Computed values

According to PBEsol, with the gap widened to HSE06's, NdCs3Sb2O6 (space group P-3m1) (remark: 4f levels left out) has a high-frequency dielectric constant with the band gap corrected to the HSE06 value of 3.4 and an ε_static (Eg widened to the HSE06 value) of 10.7.
According to r2SCAN+rVV10, PdBi (space group Cmcm) has a density ρ of 12.39 g/cm3, a cohesive energy of the solid of 3.77 eV atom⁻¹ and a Fermi-level density of states of 0.425 per eV per atom. Experiment gives PdBi (sobolevskite, P63/mmc) a density of 11.88 g/cm³ (X-ray density).
At the r2SCAN level, Hf2ON2 (space group P1) shows a modulus of rigidity (G) of 108 GPa and a Young's modulus (Y) of 280 GPa.
At the r2SCAN level, HgPt5Ba2 (space group P2/m) shows a formation energy per atom of -0.65 eV atom⁻¹.
At the r2SCANh level, chalcopyrite CaGeN2 shows a calculated band-gap energy of 4.09 eV.
At the r2SCAN+rVV10 level, Cd2SrAs2 (space group P-3m1) shows a density ρ of 6.04 g/cm3, a decomposition energy ΔEd (compound minus competing phases) of -92 meV/atom and a cohesive energy of the solid of 2.93 eV atom⁻¹.
At the G₀W₀@r2SCAN level, Ga2Cd3As2Se2S (space group Imm2) (start: r²SCAN, carriers: electrons) shows a smallest principal electron effective mass (G₀W₀) of 0.09 m_e, a G0W0 electron effective mass along the heaviest direction of 0.10 m_e, an n-type DOS effective mass md* at the G₀W₀ level of 0.09 m_e, an assured electron density-of-states effective mass (G0W0) of 0.09 m_e, an electron complexity factor (G0W0) of 0.9 and an assured n-type complexity factor calculated with G0W0 of 0.9.
At the r2SCAN level, Mn2Si3 (space group P-4c2) shows a largest local moment of 2.45 μB, a magnetic polarization J of 0.37 T, an absolute DOS spin polarization at EF of 100 % and a min(E_non-FM) − EFM of 18 meV per magnetic atom.
According to r2SCAN, Zr4Sc6MgLiN12 (space group Fmm2) has a formation energy per atom of -1.95 eV atom⁻¹.
At the r2SCAN+U level, a (0001)-oriented surface of NiBa2TeO6 (space group P-3m1) shows a γ_surf of 0.98 J/m2.
According to r2SCAN+rVV10, the (010) surface of C10H17 (space group P-1) has a γ_surf of 0.11 J/m2.
According to r2SCAN, a (11-20)-oriented surface of wurtzite beryllium telluride has an IP of 5.51 eV.
At the a learned potential, quasi-harmonic to first order, on a structure that the potential relaxed and DFT didn't level, Au3Lu3Sb4 (space group I-43d) shows a MLIP-predicted c-axis CTE at 300 K of 11.4 10⁻⁶/K.
At the r2SCAN level, V2Nb4B6C3 (space group C2/m) shows a largest local moment of 0.79 μB, a magnetic polarization J of 0.00 T, an absolute DOS spin polarization at EF of 0.00 % and a min(E_non-FM) − EFM of -26.7 meV per magnetic atom.
According to r2SCAN, skutterudite Os4PrP12 has a vF (rms) of 2.40 10⁵ m/s.
At the r2SCAN level, silver antimonate (AgSbO3) (space group F-43m) shows a modulus of rigidity (G) of 74 GPa and a Young's modulus (Y) of 191 GPa.